1. aminated (001) surface of monoclinic HfO2 with 3.8 bridging NH2 and 3.8 bridging OH groups per nm², O atom (bonded to O, and to Hf of the surface; accepting an H bond from N) of intact adsorbed O3, adsorbed at a surface density of 0.95 × 10¹⁴ per cm²: r2SCAN ΔSCF on r2SCAN+rVV10 geometries (remark: not checked against measurements; the surface is metastable, as it has a lower form; at best metastable, as a reacted form is lower; a bond of the surface opens) O 1s binding energy shift relative to O bonded to O in gas-phase O3 -5.94 eV, initial-state contribution to the O 1s core-level shift relative to O bonded to O in gas-phase O3 -3.56 eV, screening contribution to the O 1s binding energy shift vs. O bonded to O in gaseous O3 -2.38 eV
2. reactant complex of the gas-phase abstraction Cu(acac)2 + NH2 → Cu(CH3C(O)CHC(CH2)O)(acac) + NH3, triplet; acac: acetylacetonate: PBE0-D3(BJ)//ωB97X-D3(BJ) (remark: not checked against measurements) ΔH(298 K) relative to separated reactants -17.5 kJ/mol
3. wurtzite-phase Al0.75Y0.25N (0001) layer between two grounded N-terminated HfN (111) contacts, 8 cation layers thick, ordered alloy with minority cations in zigzag chains, rock-salt HfN strained to match the film, abrupt interfaces, single domain: r2SCAN+rVV10 (remark: the same calculation in HSE06 missed its lab check; an electrode reconstructed) electron barrier height for polarization directed away from the interface 2.45 eV, Φ_n (P pointing toward the interface) 1.65 eV, hole barrier height for polarization directed away from the interface 0.88 eV, hole barrier height for polarization directed toward the interface 1.68 eV
4. amorphous InGaZnO_x (In/Ga/Zn molar ratio 1/3/6), O atom (bonded to 3 Zn; 2.80 Å from the defect) at an O vacancy holding one H (charge -1; as H on metal; the missing O was bonded to 1 Ga and 3 Zn; nearest metals Zn at 1.5 Å, Ga at 1.7 Å, Zn at 2.0 Å, Zn at 2.3 Å and Ga at 3.4 Å): LAK on r2SCAN geometries (remark: such values missed their lab check; a learned potential made the glass; metals trap two of the electrons, and in HSE06 such forms are almost never as stable as charge +1) C_Q (e²qQ/h) of ¹⁷O 4.16 MHz
5. gallium arsenide (No. 216), O interstitial at the Ga core of the vacancy-type Frank partial, 1/3⟨111⟩ partial dislocation, line along ⟨110⟩, fault in the (111) plane, core configuration of lowest energy found, periodic images of the defect 16.0 Å apart along the line: r2SCAN (remark: this method missed its lab check in Si) defect–dislocation binding energy at E_F = E_V + 0.09 eV, positive for attraction 1.44 eV, defect–dislocation binding energy at E_F = E_V + 0.85 eV, positive for attraction 1.80 eV
6. reaction Ru(CH2CHCHCH2)(PhEt)* → Ru(PhEt)* + CH2CHCHCH2* on Ru(0001) precovered with 7.5 CO per nm², 1.59 nm² cell, PhEt: ethylbenzene: harmonic transition-state theory on RPBE//rev-vdW-DF2 (remark: an adsorbate's ring lies on the surface, and has nearly left its metal; an adsorbed state may be short-lived; a lower path may have been missed; only an estimate, as no saddle converged; may be too fast, as any rise to the separated fragments isn't counted; the reactant is unbound in this method, so this means little) 200 °C forward rate constant, log10(k/s⁻¹) 13.0, 300 °C forward rate constant, log10(k/s⁻¹) 13.1, 400 °C forward rate constant, log10(k/s⁻¹) 13.1
7. a free-standing (100) film of 6 cation layers cut from polar orthorhombic (Pca21) ZrO2, polar axis c, 1×2 cell, bare, doped with 2 Ga for Zr and 1 O vacancy per 51 Å² cell, dopants in the middle layers: r2SCAN on r2SCAN+rVV10 geometries (remark: not checked against measurements; the doped film is only metastable) doping energy per Ga atom, β-Ga2O3 source and m-ZrO2 sink 1.017 eV per Ga, absolute value of the change in the vacuum potential jump on dopant incorporation 0.67 eV
8. α-quartz silica, F–Al defect pair (F_{i}–Al_{Si}), spin magnetic moments of 0 and 1 μB in charge states 0 and -1, respectively: r2SCAN (remark: the same atoms are lower as another defect; a lower electronic state was found; one vibration describes it poorly; such values missed their lab check) S_HR in charge state 0, from the geometry of charge state -1 30, effective phonon energy ħΩ in charge state 0, along the 0/-1 configuration coordinate 50 meV, S_HR in charge state -1, from the geometry of charge state 0 87, effective phonon energy ħΩ in charge state -1, along the 0/-1 configuration coordinate 47 meV